Task: estimate the GGA-PBEsol result for Ba2Ta2O7 (Imma, orthorhombic) (+1.2% shear deformation between [001] and [010]).
Answer: theoretical min. direct gap 3.204 eV

Q: What does HISS give for Mo4S3Se2Te3 (P3m1, trigonal)?
A: The theoretical min. direct gap is 0.714 eV.